First-principles data

| crystal | space group | method | result |
|---|---|---|---|
| OsTaSb3 | P-4c2 | r²SCAN with the gap of HSE06, with independent particles | Im(ñ) of the film at 193 nm 2.99; refractive index n of the film at 193 nm 1.65; film thickness required to reach an optical density of 3 at 193 nm 35 nm |
| Sc4Ga4Ti7GeNb4Sb4O48 | Cm | r²SCAN with the gap of HSE06, with independent particles | Im(ñ) of the film at 193 nm 1.18; refractive index n of the film at 193 nm 2.19 |
| Sn2ZnCl6 | P1 | r²SCAN with the gap of HSE06, with independent particles | Im(ñ) of the film at 193 nm 1.25; refractive index n of the film at 193 nm 1.98 |
| Ti2NiO5 | Cmcm | r²SCAN with the gap of HSE06, with independent particles | Im(ñ) of the film at 193 nm 1.01; refractive index n of the film at 193 nm 2.64 |
| TaCuSi | I4/mmm | r²SCAN, with independent particles | Im(ñ) of the film at 193 nm 2.17; refractive index n of the film at 193 nm 1.99; film thickness required to reach an optical density of 3 at 193 nm 49 nm |
| GaPd5I2 | I4/mmm | r²SCAN, with independent particles | Im(ñ) of the film at 193 nm 1.26; refractive index n of the film at 193 nm 1.87 |
| pyrochlore Hf2Y2O7 | - | r²SCAN with the gap of HSE06, with independent particles | Im(ñ) of the film at 193 nm 0.14; refractive index n of the film at 193 nm 2.55 |
| orthorhombic inverse perovskite Ca3SiO | Pnma | r²SCAN with the gap of HSE06, with independent particles | Im(ñ) of the film at 193 nm 1.52; refractive index n of the film at 193 nm 1.23 |
| HfGeS4 | C2/m | r²SCAN with the gap of HSE06, with independent particles | Im(ñ) of the film at 193 nm 1.05; refractive index n of the film at 193 nm 2.56 |
| MnTe | F-43m | r²SCAN+rVV10 with the gap of HSE06, with independent particles | Im(ñ) of the film at 193 nm 1.40; refractive index n of the film at 193 nm 2.42 |
| WTaB2 | Pmc21 | r²SCAN, with independent particles | Im(ñ) of the film at 193 nm 2.20; refractive index n of the film at 193 nm 2.20; film thickness required to reach an optical density of 3 at 193 nm 47 nm |
| Cu2Li4Te3 | P-3m1 | r²SCAN+D4 with the gap of HSE06, with independent particles | Im(ñ) of the film at 193 nm 2.34; refractive index n of the film at 193 nm 2.36 |
| Cu2V2O7 | Fdd2 | r²SCAN+U with the gap of HSE06, with independent particles | Im(ñ) of the film at 193 nm 1.04; refractive index n of the film at 193 nm 2.16 |
| NiSr2H4 | Pnma | r²SCAN with the gap of HSE06, with independent particles | Im(ñ) of the film at 193 nm 0.64; refractive index n of the film at 193 nm 2.04 |
| NaLiYScSeS3 | R3m | r²SCAN with the gap of HSE06, with independent particles | Im(ñ) of the film at 193 nm 1.17; refractive index n of the film at 193 nm 2.23 |
| Ta2HfSb | P42/mmc | r²SCAN+rVV10, with independent particles | Im(ñ) of the film at 193 nm 2.17; refractive index n of the film at 193 nm 1.89; film thickness required to reach an optical density of 3 at 193 nm 49 nm |
| Zr4N3Cl2 | P-3m1 | r²SCAN+D4, with independent particles | Im(ñ) of the film at 193 nm 1.03; refractive index n of the film at 193 nm 2.23 |
| IrBa6O2 | C2/c | r²SCAN+rVV10, with independent particles | Im(ñ) of the film at 193 nm 0.86; refractive index n of the film at 193 nm 1.19 |
| InBiO2 | Cmcm | r²SCAN+rVV10, with independent particles | Im(ñ) of the film at 193 nm 1.02; refractive index n of the film at 193 nm 1.50 |
| Ag2CuTaSe4 | P-42m | r²SCAN+rVV10 with the gap of HSE06, with independent particles | Im(ñ) of the film at 193 nm 1.18; refractive index n of the film at 193 nm 2.02 |
| Al2Co2Si | P-3m1 | r²SCAN, with independent particles | Im(ñ) of the film at 193 nm 2.44; refractive index n of the film at 193 nm 1.74; film thickness required to reach an optical density of 3 at 193 nm 44 nm |
| Ni2CrWO8 | Pmmn | r²SCAN with the gap of HSE06, with independent particles | Im(ñ) of the film at 193 nm 1.11; refractive index n of the film at 193 nm 2.27 |
| La7Mg2N8 | P63/mmc | r²SCAN, with independent particles | Im(ñ) of the film at 193 nm 1.34; refractive index n of the film at 193 nm 2.28 |
| IrRhHf2 | Cmcm | r²SCAN, with independent particles | Im(ñ) of the film at 193 nm 2.49; refractive index n of the film at 193 nm 1.86; film thickness required to reach an optical density of 3 at 193 nm 43 nm |
| ThCr2Si2-type Ir2LaSi2 | - | r²SCAN, with independent particles | Im(ñ) of the film at 193 nm 2.15; refractive index n of the film at 193 nm 2.02; film thickness required to reach an optical density of 3 at 193 nm 49 nm |
| MnNi2S3 | R3m | r²SCAN with the gap of HSE06, with independent particles | Im(ñ) of the film at 193 nm 1.36; refractive index n of the film at 193 nm 2.35 |
| Zn2CaOS2 | P3m1 | r²SCAN with the gap of HSE06, with independent particles | Im(ñ) of the film at 193 nm 1.19; refractive index n of the film at 193 nm 3.08 |
| Bi2CaO4 | C2/m | r²SCAN with the gap of HSE06, with independent particles | Im(ñ) of the film at 193 nm 1.16; refractive index n of the film at 193 nm 2.25 |
| Ca3Zn4ON4 | R-3m | r²SCAN with the gap of HSE06, with independent particles | Im(ñ) of the film at 193 nm 1.22; refractive index n of the film at 193 nm 2.32 |
| BiPtHf | F-43m | r²SCAN+rVV10, with independent particles | Im(ñ) of the film at 193 nm 2.88; refractive index n of the film at 193 nm 1.79; film thickness required to reach an optical density of 3 at 193 nm 37 nm |
| ReWB | P4/mbm | r²SCAN, with independent particles | Im(ñ) of the film at 193 nm 2.38; refractive index n of the film at 193 nm 2.17; film thickness required to reach an optical density of 3 at 193 nm 44 nm |
| BaZnOTe | R3m | r²SCAN with the gap of HSE06, with independent particles | Im(ñ) of the film at 193 nm 1.88; refractive index n of the film at 193 nm 2.55 |